Simulation summary

Within r²SCAN, hexagonal TbPtSn in No. 189 is found to have a permittivity at 633 nm (ε1) of 2.1 and a permittivity at 633 nm (ε2) of 21.
orthorhombic Y4Al3Si in No. 44 was studied in r²SCAN, where its nearest neighbours (Al–Si) equals 2.53 Å, its nearest neighbours (Al–Al) equals 2.68 Å, its nearest neighbours (Y–Si) equals 3.03 Å and its nearest neighbours (Y–Al) equals 3.05 Å.
Within r2SCAN+U shifted to the HSE06 gap, tetragonal Li6CoO4 in No. 137 is found to have a refractive index at long wavelengths of 1.71, an electronic permittivity of 2.93, a refractive index at 589 nm of 1.74, a birefringence at long wavelengths of 0.023, a birefringence at 589 nm of 0.025 and a Abbe number of 36.
Within r2SCAN+SOC, orthorhombic La2AuAlTe5 in No. 36 is found to have a valence spin splitting of 11 meV, a valence spin splitting coefficient α of 0.40 eV Å, a conduction spin splitting of 15 meV and a conduction spin splitting coefficient α of 0.39 eV Å.
Within r2SCAN+U shifted to the HSE06 gap, trigonal MgFeTeO6 in No. 149 is found to have a theoretical onset above band gap of 0.12 eV, an onset of direct absorption at 10 per μm of 2.07 eV, a direct absorption at 589 nm of 10 per μm and an efficiency of an ideal solar cell 0.5 μm thick by direct absorption of 20.4 %.
Within HSE06, monoclinic Cs3Pr2SmSe6 in No. 12 (remark: 4f levels left out) is found to have a theoretical least direct gap of 2.94 eV.
Within r2SCAN+SOC, RbKMg2H6 in P4/mmm is found to have a valence spin splitting of 0.00 meV, a valence spin splitting coefficient α of 0.00 eV Å, a conduction spin splitting of 0.00 meV and a conduction spin splitting coefficient α of 0.00 eV Å.
Within r2SCAN shifted to the HSE06 gap, monoclinic HfAs8O18 in No. 15 is found to have a refractive index at long wavelengths of 1.87, an electronic permittivity of 3.48, a refractive index at 589 nm of 1.90, a birefringence at long wavelengths of 0.054, a birefringence at 589 nm of 0.059 and a Abbe number of 38.